First-principles data

Formula & Space group & System & Functional & Density of states within about 0.4 eV of the Fermi level [states/eV per atom] \\
\hline
RbAu4In2 & No. 140 & neutral antisite gold on the indium sublattice, 28-atom supercell & r²SCAN & 0.288 \\